Formula & Space group & Case & Method & Isomer shift against CaSnO3 or SnO2 (Sn) [mm/s] & Quadrupole splitting (Sn) [mm/s] & Field gradient Vzz (Sn) [×10²¹ V/m²] & Field gradient's asymmetry (Sn) \\
\hline
orthorhombic Rb$_{2}$SnSb & Pbcm, no. 57 & 119Sn Mössbauer resonance & r2SCAN+rVV10 & 2.49 & -1.00 & 11.2 & 0.69 \\
tetragonal Ag$_{2}$ZnSnS$_{4}$ & I-42m, no. 121 & 119Sn Mössbauer resonance & DFT (r2SCAN) & 1.42 & -0.20 & 2.44 & 0.00 \\